Calculated properties

cubic Rb4SeS4 (space group P-43m) by DFT (PBEsol) -> reciprocal of the direction-averaged inverse hole effective mass 6.949 m_e
triclinic Zr2N2O (space group P1), uniaxially strained by -3% along [001] by DFT (PBEsol) (remark: doubtful) -> reciprocal of the direction-averaged inverse hole effective mass 0.895 m_e
tetragonal In6P5As (space group P-4m2) by DFT (PBEsol) -> reciprocal of the direction-averaged inverse hole effective mass 0.080 m_e
SrPbHf2O6 (space group Pmm2) by DFT (PBEsol) (remark: doubtful) -> reciprocal of the direction-averaged inverse hole effective mass 1.690 m_e
trigonal ordered In0.5Sc0.5N (space group P3m1) by DFT (r2SCAN) (remark: doubtful) -> reciprocal of the direction-averaged inverse hole effective mass 0.584 m_e
Ga4TeSe2S (space group R3m) by DFT-LDA -> reciprocal of the direction-averaged inverse hole effective mass 0.327 m_e, Voigt–Reuss–Hill shear modulus 20.37 GPa, modulus of elasticity (Hill average) 50.47 GPa, elastic modulus C11 100.6 GPa, elastic modulus C12 25.82 GPa
monoclinic Cd3SSe2 (space group Cm), uniaxially strained by -0.5% along [001] by DFT (r2SCAN) -> reciprocal of the direction-averaged inverse hole effective mass 0.331 m_e, energy relative to the unstrained structure 0.158 meV per atom, stress along the uniaxial loading direction (positive for tension) -0.286 GPa
MgZnSi2O6 (space group R3) by PW91 -> reciprocal of the direction-averaged inverse hole effective mass 2.234 m_e
monoclinic AlYSi2O7 (space group C2/m) by BLYP (remark: doubtful) -> reciprocal of the direction-averaged inverse hole effective mass 2.484 m_e
Ca6Sb3Br2Cl (space group P31m) by LAK (remark: doubtful) -> reciprocal of the direction-averaged inverse hole effective mass 0.854 m_e
orthorhombic ordered Hf0.25Ti0.75O2 (space group Cmmm), under biaxial strain of +1.5% in the (100) plane by DFT (r2SCAN) -> reciprocal of the direction-averaged inverse hole effective mass 2.197 m_e, energy relative to the unstrained structure 8.578 meV per atom, mean in-plane stress (negative in compression) 8.428 GPa
rhombohedral TaLi2PO6 (space group R3) by TPSS -> reciprocal of the direction-averaged inverse hole effective mass 2.259 m_e